First-principles data

amorphous-phase InGaZnO4, O atom (bonded to 1 In, 1 Ga and 1 Zn; 3.13 Å from the defect) at an O vacancy (charge +2; the missing O was bonded to 2 In and 2 Ga; nearest metals Ga at 2.2 Å, In at 2.3 Å, Ga at 2.3 Å, In at 2.7 Å and Zn at 3.0 Å) by LAK on r2SCAN geometries (remark: such values missed their lab check; a learned potential made the glass; includes a lasting rearrangement of the glass) -> quadrupole coupling C_Q of ¹⁷O 3.73 MHz
hydroxylated α-quartz SiO2(0001) (9.7 geminal silanols/nm²), etch step (*O)2SiF2 + HBr(g) → (*O)SiBrF2 + *OH (HBr breaking the Si-O back bond), 1.44 nm² cell by transition-state theory on HSE06-D3(BJ)//r2SCAN+rVV10 (remark: r2SCAN+rVV10 missed its lab check on barriers) -> log10 of the rate of crossing the barrier in s⁻¹ (from the gas at 1 Torr, per free site, 25 °C) -21.5, log10 of the rate of crossing the barrier in s⁻¹ (from the gas at 1 Torr, per free site, 250 °C) -11.6, log10 of the rate of crossing the barrier in s⁻¹ (from the gas at 1 Torr, per free site, 600 °C) -6.2, log10 of the rate constant of crossing the barrier in s⁻¹ (from the adsorbed state, 25 °C) -19.6, log10 of the rate constant of crossing the barrier in s⁻¹ (from the adsorbed state, 250 °C) -6.2, log10 of the rate constant of crossing the barrier in s⁻¹ (from the adsorbed state, 600 °C) 0.9